Simulation summary

At the transition-state theory on optB88-vdW//r2SCAN+rVV10 (no better than guessing on published processes) level, the initial uptake of (cyclopentadienyl)trimethoxohafnium after the inhibitor bis(dimethylamino)dimethylsilane (100 Pa; a full layer wherever it stays) on bare Cu(111) versus amorphous SiO2 with 4.1 OH per nm² (precursor at 10 Pa) (remark: r2SCAN+rVV10 missed its lab check on sticking probabilities; first steps on ideal surfaces, not a film's selectivity; one patch of a glass that a learned potential made; the limits are for a further step that takes 1 s or no time; the slab has a lower form; this approach missed its lab check on selectivity; uptake on SiO2 is rough) shows a lower bound on the base-10 logarithm of the uptake rate on Cu(111) relative to SiO2 at 150 °C of 1.1, a lower bound on the base-10 logarithm of the uptake rate on Cu(111) relative to SiO2 at 250 °C of -1.0, a lower bound on the base-10 logarithm of the uptake rate on Cu(111) relative to SiO2 at 350 °C of -2.5, a maximum log10 ratio of uptake rates, Cu(111) over SiO2, at 150 °C (upper bound) of 2.7, a maximum log10 ratio of uptake rates, Cu(111) over SiO2, at 250 °C (upper bound) of 2.6 and a maximum log10 ratio of uptake rates, Cu(111) over SiO2, at 350 °C (upper bound) of 2.5.